DFT results

## a-InGaZnO4 surface at a coverage of 6.9 OH/nm², band of the bend of OH bonded to Ga and In (the highest in wavenumber of 3 such; one mode per cell) at the reacting site before the step O-H* + AlMe3 → O-AlMe2* + CH4, 1.2 nm² cell
rev-vdW-DF2 results
remark: such values missed their lab check in r2SCAN+rVV10; one small patch, and a learned potential made the glass
band position (harmonic approximation): 1042 cm^-1

## H/Si(110) (H-capped everywhere but the reacting site), band of the bend of SiH bonded to three Si (4 modes per cell) beside the reacting site before the step AsH3(g) → AsH2* + H* (at two bonded surface atoms (bare Ge and bare Ge)), 1.3 nm² cell
DFT (PBEsol) results
remark: not checked against measurements
infrared intensity I⊥ (per cell, field perpendicular to the surface plane): 1.5 km/mol

## the reaction AlH(CH3)2* → AlH(CH3)* + CH3* on Al/Ni-terminated NiAl(110) precovered with 3.7 (Cp) per nm², 1.64 nm² cell
harmonic transition-state theory on r²SCAN+rVV10//rev-vdW-DF2 results
remark: the same calculation in rev-vdW-DF2 missed its lab check on clean surfaces' barriers; the layer rearranges into a higher form than its reference, and a lower one may exist; the barrier may be far too high, as the path may not begin at the reactant's lowest pose
log10 of the forward rate constant in s⁻¹ at 200 °C: 8.2
log10 of the forward rate constant in s⁻¹ at 300 °C: 8.9
log10 of the forward rate constant in s⁻¹ at 400 °C: 9.4

## reaction Ru(C6H6)(chd)* → Ru(chd)* + C6H6* on Al-terminated RuAl(100) precovered with 4.3 C2H5 per nm², 1.61 nm² cell, chd: 1,3-cyclohexadiene
harmonic transition-state theory on RPBE//rev-vdW-DF2 results
remark: the barrier may be too high, as the path starts above the reactants' lowest state; the saddle has no imaginary mode on a rigid slab; may be too fast, as any rise to the separated fragments isn't counted
log₁₀ of the reaction probability per gas-surface collision at 300 °C, without blocking by the layer: -41.2